At the DFT (PBE) level, Mo2Fe (P-3m1, #164) (P-3m1 atomic arrangement with 42% mixed pairs) (remark: doubtful: it includes the strain energy of another functional's geometry) shows a relative energy vs. the P-3m1 ordering with 67% heteroatomic pairs of -30.03 meV atom⁻¹.